DFT results

With r²SCAN, we obtain for Cd2BaLi2SiGe [#12] (remark: doubtful: it includes the strain energy of another functional's geometry) an energy of mixing from Li2BaCd2Ge2 and Li2BaCd2Si2 in the R-3m structure of 0.401 meV/atom.

Calculations on Li4Ba2Cd4SiGe3 [Cm] with r²SCAN (remark: doubtful: it includes the strain energy of another functional's geometry) yield an energy of mixing from Li2BaCd2Ge2 and Li2BaCd2Si2 in the R-3m structure of 0.406 meV/atom.